Task: estimate the HSE06 ΔSCF on r2SCAN+rVV10 geometries result for a surface Hf atom (bonded to 6 O, and to O of the adsorbate; 1.9 Å below the adsorbate-free surface's top heavy atom; one of 2 alike) beside the adsorbed product of the step W(CO)6 → W(CO)5* + CO on HfO$_{2}$($\bar{1}$11) (monoclinic, hydroxylated, 2.3 terminal OH nm⁻² + 2.3 bridging OH nm⁻²) (coverage 0.76 per nm²) (remark: its lab check passed, but had no case like this; the product may have lower forms; less sure for a transition metal in a compound).
Answer: Hf 4f7/2 BE shift from the substrate signal 0.19 eV